Calculated properties

When the etch step (*O)SnF3 + HF(g) + H2O(g) → *OH + H2O(g) + SnF4(g) (HF breaking the last Sn-O back bond, with H2O as the proton's relay; once the site has reacted with 2 HF; Sn in place of the reacting Si atom; the site also has a dative bond to *OH) on α-cristobalite SiO₂ cut along the (101) plane and hydroxylated to 4.9 Q³ Si–OH groups per nm² (1.63 nm² cell) is calculated with RPBE//r²SCAN+rVV10 (remark: not checked against measurements; a lower adsorbed state, with the proton already passed, may exist; a proton is already shared or passed in the adsorbed state), the E_coads (both molecules before reaction, negative when bound) is -0.97 eV.